Calculated properties

| Formula | Symmetry | System | Theory | Remark | Result |
|---|---|---|---|---|---|
| alpha-krypton(II) fluoride | - | at 2 GPa | r2SCAN+D3(BJ) | without LO-TO splitting | top optical phonon 499 cm⁻¹ |
| In8P3Sb5 | #8 | Cm order with 46% unlike pairs | vdW-DF-C09 | doubtful: it includes the strain energy of another functional's geometry | energy relative to the Cm order with 54% unlike pairs 14.42 meV/atom |
| InTeBr | #12 | - | r2SCAN+D3(BJ) | - | mean electron mass 0.47 electron masses |
| V5Ru4Co | #123 | - | PET-OMat-S (machine-learned potential) | - | lowest optical phonon at the zone centre (negative if imaginary) 66.71 cm⁻¹ |
| Ga2SbBi | P-4m2 | - | DFT (PBEsol) | - | shear modulus (Hill average) 24.57 GPa; Young's modulus (Hill average) 62.68 GPa; elastic constant C11 83.13 GPa; elastic constant C12 21.64 GPa; elastic constant C13 34.81 GPa; elastic constant C33 69.57 GPa |
| SrMoTeO6 | #149 | on the lattice of SrMnTeO6 | hybrid DFT (HSE06) | - | mean electron mass 2.32 electron masses |
| CFN | Imm2 | - | HSE06+D3 | doubtful | mean electron mass 0.77 electron masses |
| InGaSSe | - | sheet, +1.5% biaxial strain in its plane | DFT (LDA) | - | mean electron mass 0.32 electron masses |
| Sn4HgSeTe4 | I4mm | - | DFT (r2SCAN) | - | energy of formation -0.25 eV per atom |
| ScInAl2N4 | #65 | at 3 GPa | hybrid DFT (HSE06) | - | calculated band gap 3.18 eV |
| Li2CdSiS2Se2 | #5 | - | DFT (r2SCAN) | - | calculated band gap 2.62 eV |
| Ta7Ru | #139 | - | DFT (PBEsol) | without LO-TO splitting | top optical phonon 191 cm⁻¹ |
| LiLaPt2Al2 | #164 | - | PET-MAD-S 1.6 (machine-learned potential) | - | shear modulus (Hill average) 26.85 GPa; Young's modulus (Hill average) 72.67 GPa; elastic constant C11 139.7 GPa; elastic constant C12 76.08 GPa; elastic constant C13 55.76 GPa; elastic constant C33 103.5 GPa |
| Sr4AgAuO6 | #63 | at 20 GPa | DFT (r2SCAN) | doubtful: the result may have an error that comes from the set-up or the analysis | mean electron mass 0.78 electron masses |
| V7Ir | #229 | - | PET-OMAD-S (machine-learned potential) | - | shear modulus (Hill average) 61.77 GPa; Young's modulus (Hill average) 168.3 GPa; elastic constant C11 326.4 GPa; elastic constant C12 142.7 GPa; elastic constant C44 47.12 GPa; Poisson's ratio (Hill average) 0.362 |
| AgCuZn4 | #12 | -3% biaxial strain in the (100) plane | DFT (r2SCAN) | - | longest distance from Zn to its first shell of neighbours 2.986 Å; strain normal to the (100) plane 4.622 % |